When glassy Te-Se-As (26.9 at.% Se and 23 at.% As, balance Te) is calculated with a learned potential, the density is 5.128 g/cm³, the number density is 30.17 atoms/nm³ and the mean coordination is 2.35.
When melt-quenched amorphous Co-Nb (19 at.% Nb, balance Co) is calculated with r2SCAN (remark: a learned potential made the glass), the density is 8.893 g/cm³, the mean coordination is 12.6, the mean bond length is 2.594 Å and the formation energy is 0.0846 eV/atom.